{"formula": "Cd2GeSiO6", "sg": "R3", "xc": "GGA-PBEsol", "computed smallest direct gap [eV]": 2.172}
{"formula": "Sc5Al2N7", "sg": "R-3m", "case": "-2% uniaxial strain along [0001]", "xc": "GGA-PBEsol", "remark": "doubtful: the gap is so narrow that the bands may be crossed or inverted", "computed smallest direct gap [eV]": 1.301}